Computed values

At the r²SCAN level, Sc<sub>3</sub>Ir<sub>2</sub>Cu [Cmmm] shows an average volume per atom of 17 Å^3/atom.
According to r²SCAN, ordered Mg<sub>0.75</sub>Hg<sub>0.25</sub>Te [P-43m] has an average volume per atom of 34 Å^3/atom.